LAK with a full core hole on r2SCAN geometries predicts that the mean spectrum of 8 random O atoms in a-InGaZnO (In:Ga:Zn = 4:2:3) (defect-free, quenched sample 3, 1 eV broadening, energy scale calibrated to ZnO's measured peak) (remark: not checked against measurements; a learned potential made the glass) has an O K-edge XAS cross section at the maximum of the sole peak of 0.95 Mb.